Simulation summary

Calculations on the initial uptake of MoCl5 after the inhibitor diethyl disulfide (100 Pa; a layer with a one-molecule gap in each cell wherever it stays) on bare Mo(110) against amorphous Si3N4 having 4.3 NH2 and 4.3 NH sites per nm² (precursor at 10 Pa) with transition-state theory on optB88-vdW//r2SCAN+rVV10 (no better than guessing on published processes) (remark: r2SCAN+rVV10 missed its lab check on sticking probabilities; first steps on ideal surfaces, not a film's selectivity; one patch of a glass that a learned potential made; the slab has a lower form; this approach missed its lab check on selectivity; uptake on Mo(110) is rough; uptake on Si3N4 may be too high) yield a log10[uptake rate on Mo(110) / uptake rate on Si3N4] at 250 °C of 0.0, a log10[uptake rate on Mo(110) / uptake rate on Si3N4] at 400 °C of 0.0 and a log10[uptake rate on Mo(110) / uptake rate on Si3N4] at 550 °C of 0.4.